Simulation summary

rVV10 run on trigonal Ge2NiCl6 (P-3, no. 147) finished: formation energy = -0.9 eV per atom
r²SCAN run on cubic Mn2GaGe (Fm-3m, no. 225) finished: formation energy = 0.0 eV per atom